Calculated properties

1. amorphous gallium-zinc oxide (1:5 Ga:Zn), H that isn't a hydroxyl's at an O vacancy holding one H (charge 0; with one electron trapped on metals): HSE06 on r2SCAN geometries (remark: not checked against measurements; a learned potential made the glass; such forms are almost never the stable ones; most sites may ionize in a larger cell; some sites aren't minima in HSE06) ¹H hyperfine Fermi contact term (25-site average) 63 MHz, minimum isotropic ¹H HFCC across 25 sites 3.0 MHz, A$_{iso}$(¹H) (maximum of 25 sites) 205 MHz, ¹H isotropic HFCC std. dev. (1σ, 25 sites) 65 MHz, ¹H isotropic hfc, mean over 4 sites where it bonds to 1 Ga and 1 Zn 90 MHz, isotropic ¹H hyperfine constant averaged over the 15 sites coordinated by 2 Zn 63 MHz
2. amorphous InGaZnO$_{4}$, H atom (neighbours Ga at 1.61 Å (which has 3 O), Zn at 2.16 Å (4 O), In at 2.26 Å (5 O); nearest O at 2.42 and 2.67 Å) at an O vacancy holding one H (charge 0; as H on metal; the missing O was bonded to 1 In, 2 Ga and 1 Zn; nearest metals Ga at 1.8 Å, Zn at 2.1 Å, In at 2.3 Å, Ga at 2.4 Å and In at 3.3 Å): r2SCAN (remark: not checked against measurements; a learned potential made the glass; it may ionize in a larger cell; this form is never the stable one in HSE06) A$_{iso}$(¹H) 7.8 MHz, ¹H HFCC (smallest-magnitude principal component) 7.1 MHz, ¹H hyperfine interaction along the principal axis of second-strongest coupling 7.5 MHz, ¹H hyperfine coupling tensor principal component (largest in magnitude) 8.8 MHz